Q: What does rev-vdW-DF2 give for the band of the torsion of OH bonded to Zr (3 modes per cell) on ZrO2(-111) (monoclinic, hydroxylated, terminal OH 2.3/nm², bridging OH 2.3/nm², H2O 2.3/nm²) (slab model with a cell area of 1.3 nm²) (remark: such values missed their lab check in r2SCAN+rVV10)?
A: The harmonic wavenumber (intensity-weighted mean) is 572 cm-1.

Task: estimate the ωB97X-D3(BJ) result for gaseous PHCl2 (name: dichlorophosphine).
Answer: harmonic wavenumber (mode 1 of 6 in ascending order) 204 cm-1, harmonic wavenumber (mode 2 of 6 in ascending order) 533 cm-1, harmonic wavenumber (mode 3 of 6 in ascending order) 534 cm-1, harmonic wavenumber (mode 4 of 6 in ascending order) 876 cm-1, harmonic wavenumber (mode 5 of 6 in ascending order) 924 cm-1 and harmonic wavenumber (mode 6 of 6 in ascending order) 2438 cm-1

Q: What does RPBE give for the S_Ge-O_i complex in Ge-I (at the measured lattice, charge 0, C1 symmetry, local vibrational mode: the highest of 4, an asymmetric Ge-O-Ge stretch)?
A: The harmonic wavenumber (64-site cell, one k-point) is 770 cm-1.

Task: estimate the rev-vdW-DF2 result for the band of the free O-H stretch of hydrogen-bonded OH2 bonded to Hf (3 modes per cell) on hydroxylated monoclinic HfO2(-111), with 2.3 terminal OH, 2.3 bridging OH and 2.3 H2O per nm² (1.3 nm² cell) (remark: such values missed their lab check in r2SCAN+rVV10).
Answer: harmonic wavenumber (intensity-weighted mean) 3590 cm-1